DFT results

compound & functional & remark & result \\
\hline
Cm InGa₃N₄(010) [wurtzite (11-20)]/Fd3̄m Si(100) interface & r2SCAN+rVV10 & - & ideal work of separation 2.42 J/m^2; minimum atom–atom distance between film and substrate 1.77 Å; interfacial dipole -0.868 eV \\
Pbam Pb3O4(110) on Pnma SrGd2O4(100) & r2SCAN+rVV10 & - & ideal work of separation 0.752 J/m^2; minimum atom–atom distance between film and substrate 2.61 Å; interfacial dipole 0.748 eV \\
P6/mmm YCu₅(101̄0)/Pmc2₁ AlGaN₂(100) [wurtzite (11-20)] interface, fit 4 & r2SCAN+rVV10 & this method failed a lab check: work of separation & ideal work of separation 2.37 J/m^2 \\
Pm-3m TiIr3(110) on F-43m ZnS(110) & r2SCAN+rVV10 & this method failed a lab check: work of separation & ideal work of separation 2.45 J/m^2 \\
Cu(001) on C-ended MoC(0001) (tungsten carbide structure) & r2SCAN+rVV10 & - & ideal work of separation 4.85 J/m^2; metal–substrate work of adhesion W_a (not exceeding 2σ_metal) 4.04 J/m^2; contact angle θ 0 deg; metal–substrate distance 1.30 Å \\
P6₃/mmc Mg(0001)/Pm3̄n V₃Ge(111) interface & r2SCAN+rVV10 & - & ideal work of separation 2.27 J/m^2; minimum atom–atom distance between film and substrate 2.73 Å; work function difference (Mg minus V₃Ge) -0.0405 eV \\
Fm-3m Ir(111) on Pnma Pd3B(010) & r2SCAN+rVV10 & - & ideal work of separation 3.31 J/m^2; minimum atom–atom distance between film and substrate 2.60 Å; work function difference (Ir minus Pd₃B) 1.19 eV \\
Fm3̄m CoSi₂(111)/P4₂/nmc ZrO₂(101) interface & r2SCAN+rVV10 & this method failed a lab check: work of separation & ideal work of separation 1.87 J/m^2 \\